crystal	symmetry	system	theory	remark	total spin moment ms of the cell [Bohr magnetons]	maximum site-projected spin moment [Bohr magnetons]
YNiSb	#216	neutral nickel-on-antimony antisite, cell size N_atoms = 24	DFT (PBEsol)	doubtful	0.083	0.043